First-principles data

Within r2SCAN, the neutral Te(Se) defect (site 4 of 8) in a sheet of Mo₅Se₈Te₂ (30-atom cell, from the pure elements) is found to have a formation energy E_f of 0.71 eV.

Within HSE06, the Pd₆La₂B (0001) surface (space group P3̄m1, no. 164) (5.3 Å film) is found to have a calculated energy band gap of 0.00 eV.

Within HSE06, ZnCuPtTa (space group F4̄3m, no. 216) (remark: doubtful: it includes the strain energy of another functional's geometry) is found to have an enthalpy of formation of -0.41 eV/atom.

AgLa₂Si₃ (space group P6̄m2, no. 187) was studied in OFR2, where its average DOS within approximately ±0.4 eV of the Fermi level equals 0.524 states/eV per atom.